Computed values

## Ge22Si44S34 glass
r2SCAN+rVV10 results
remark: a learned potential made the glass
harmonic lattice specific heat CV at 500 K: 0.597 kJ/(kg K)
harmonic lattice specific heat CV at 600 K: 0.608 kJ/(kg K)

## (Nb2O5)0.575(GeO2)0.425 glass
r2SCAN+rVV10 results
remark: a learned potential made the glass
harmonic lattice specific heat CV at 100 K: 0.207 kJ/(kg K)
harmonic lattice specific heat CV at 150 K: 0.307 kJ/(kg K)
harmonic lattice specific heat CV at 200 K: 0.385 kJ/(kg K)
harmonic lattice specific heat CV at 250 K: 0.444 kJ/(kg K)
harmonic lattice specific heat CV at 300 K: 0.488 kJ/(kg K)
harmonic lattice specific heat CV at 400 K: 0.549 kJ/(kg K)

## (HfO2)0.93(PbO)0.07 glass
r2SCAN+rVV10 results
remark: a learned potential made the glass
harmonic lattice specific heat CV at 500 K: 0.310 kJ/(kg K)
harmonic lattice specific heat CV at 600 K: 0.320 kJ/(kg K)

## Al0.52Hf0.32Si0.16O1.491N0.166 glass
r2SCAN+rVV10 results
remark: a learned potential made the glass
harmonic lattice specific heat CV at 100 K: 0.151 kJ/(kg K)
harmonic lattice specific heat CV at 150 K: 0.243 kJ/(kg K)
harmonic lattice specific heat CV at 200 K: 0.323 kJ/(kg K)
harmonic lattice specific heat CV at 250 K: 0.387 kJ/(kg K)
harmonic lattice specific heat CV at 300 K: 0.437 kJ/(kg K)
harmonic lattice specific heat CV at 400 K: 0.506 kJ/(kg K)

## Ge38Si27Te35 glass
r2SCAN+rVV10 results
remark: a learned potential made the glass
harmonic lattice specific heat CV at 500 K: 0.303 kJ/(kg K)
harmonic lattice specific heat CV at 600 K: 0.306 kJ/(kg K)

## B61N16H23 glass (at.%, ρ = 2.078 g/cm³)
r2SCAN+rVV10 results
remark: a learned potential made the glass
harmonic lattice specific heat CV at 100 K: 0.170 kJ/(kg K)
harmonic lattice specific heat CV at 150 K: 0.372 kJ/(kg K)
harmonic lattice specific heat CV at 200 K: 0.610 kJ/(kg K)
harmonic lattice specific heat CV at 250 K: 0.855 kJ/(kg K)
harmonic lattice specific heat CV at 300 K: 1.08 kJ/(kg K)
harmonic lattice specific heat CV at 400 K: 1.46 kJ/(kg K)

## amorphous Si62Al18P13Mg7 oxide
r2SCAN+rVV10 results
remark: a learned potential made the glass
harmonic lattice specific heat CV at 500 K: 0.977 kJ/(kg K)
harmonic lattice specific heat CV at 600 K: 1.04 kJ/(kg K)

## Si0.91B0.09O1.327N0.419 glass
r2SCAN+rVV10 results
remark: a learned potential made the glass
harmonic lattice specific heat CV at 500 K: 0.984 kJ/(kg K)
harmonic lattice specific heat CV at 600 K: 1.05 kJ/(kg K)

## Hf0.62Si0.38O0.8N0.8 glass
r2SCAN+rVV10 results
remark: a learned potential made the glass
harmonic lattice specific heat CV at 500 K: 0.377 kJ/(kg K)
harmonic lattice specific heat CV at 600 K: 0.395 kJ/(kg K)

## Sb11Te59Se30 glass
r2SCAN+rVV10 results
remark: a learned potential made the glass
harmonic lattice specific heat CV at 100 K: 0.183 kJ/(kg K)
harmonic lattice specific heat CV at 150 K: 0.202 kJ/(kg K)
harmonic lattice specific heat CV at 200 K: 0.210 kJ/(kg K)
harmonic lattice specific heat CV at 250 K: 0.214 kJ/(kg K)
harmonic lattice specific heat CV at 300 K: 0.216 kJ/(kg K)
harmonic lattice specific heat CV at 400 K: 0.219 kJ/(kg K)

## (MgO)0.45(Al2O3)0.183(SiO2)0.367 glass
r2SCAN+rVV10 results
remark: a learned potential made the glass
harmonic lattice specific heat CV at 100 K: 0.263 kJ/(kg K)
harmonic lattice specific heat CV at 150 K: 0.440 kJ/(kg K)
harmonic lattice specific heat CV at 200 K: 0.588 kJ/(kg K)
harmonic lattice specific heat CV at 250 K: 0.709 kJ/(kg K)
harmonic lattice specific heat CV at 300 K: 0.804 kJ/(kg K)
harmonic lattice specific heat CV at 400 K: 0.939 kJ/(kg K)

## Hf0.67Al0.33O1.475N0.24 glass
r2SCAN+rVV10 results
remark: a learned potential made the glass
harmonic lattice specific heat CV at 500 K: 0.381 kJ/(kg K)
harmonic lattice specific heat CV at 600 K: 0.396 kJ/(kg K)